compound & case & theory & remark & result \\
\hline
clean Ge(111)-2×2 with adatoms & reaction AsH3(g) → AsH2* + H* (dissociative adsorption; AsH2 goes to the Ge adatom and H to the Ge rest atom) at an adatom and the nearest rest atom (bare Ge and bare Ge), 1.66 nm² cell & transition-state theory on HSE06-D3(BJ)//r2SCAN+rVV10 & r2SCAN+rVV10 missed its lab check on barriers & log₁₀ of the rate of crossing the barrier from the gas, per free site, in s⁻¹, at p = 1 Torr and T = 300 °C 2.5; log₁₀ of the rate of crossing the barrier from the gas, per free site, in s⁻¹, at p = 1 Torr and T = 400 °C 2.5; log₁₀ of the rate of crossing the barrier from the gas, per free site, in s⁻¹, at p = 1 Torr and T = 500 °C 2.5; log10 of the rate constant in s⁻¹ from the adsorbed state at 300 °C 8.3; log10 of the rate constant in s⁻¹ from the adsorbed state at 400 °C 8.8; log10 of the rate constant in s⁻¹ from the adsorbed state at 500 °C 9.1 \\
chlorine-passivated silicon (110) surface & reaction SiH3(g) + Cl* → SiH3Cl(g) (abstraction by a radical) at a surface Si atom, 1.25 nm² cell & transition-state theory on HSE06-D3(BJ)//r2SCAN+rVV10 & r2SCAN+rVV10 missed its lab check on barriers; a barrierless path may exist; includes the strain of a crowded layer & log₁₀ of the rate of crossing the barrier from the gas, per free site, in s⁻¹, at p = 1 Torr and T = 400 °C 4.0; log₁₀ of the rate of crossing the barrier from the gas, per free site, in s⁻¹, at p = 1 Torr and T = 600 °C 4.1; log₁₀ of the rate of crossing the barrier from the gas, per free site, in s⁻¹, at p = 1 Torr and T = 800 °C 4.2; log₁₀ of the rate of crossing the barrier from the gas, per free site, in s⁻¹, at p = 1 Torr and T = 1000 °C 4.3 \\